Calculated properties

GGA-PBEsol gives BaHfO₆Ti₂ (R32) (at a pressure of 9 GPa) a density of states N(E) averaged over approximately E_F ± 0.2 eV of 0.455 states/eV per atom, a near-E_F spin polarization of 21.15 % and a maximum site-projected spin moment of 0.429 μB.